Calculations on half-Heusler HfRhSb in F-43m with r2SCAN+rVV10 yield a density of 10.99 g/cm³, an energy above competing phases of -279 meV/atom and a cohesive energy of 6.15 eV/atom. Calculations on ZrTiGeSi3 in Pmma, orthorhombic with DFT-LDA yield a formation energy of -0.7 eV/atom. Calculations on CsTlF2 in Pmmn, orthorhombic with r2SCAN+rVV10 yield a volume of 23 Å³/atom. With r²SCAN, we obtain for LaRuCuSn2 in P4/nmm, tetragonal a volume of 22 Å³/atom. Calculations on the (1 1 0) facet of La2NiRu in Pm-3m, cubic (nonmagnetic calculation) with r²SCAN yield a surface energy of 0.8 J/m2. With VASP (PBEsol with hybrid band edges), we obtain for MoS2 (dopant: Nb, doping density: 10^19.4/cm³, growth: 675 °C at anion share 0.1) (remark: in holes, at the solubility limit) a log10 of the doping limit per cm³ of 18.33. With r2SCAN+rVV10, we obtain for TlLuTe2 in P-3m1 a bulk modulus of 37 GPa, a shear modulus of 21 GPa and a Young's modulus of 53 GPa. With our DFT code (PBEsol), we obtain for CdTe: CdTe with 2 Cl added and 3 Te removed, in charge state +2, structure 8ec538 an energy from the start of 0.02 eV.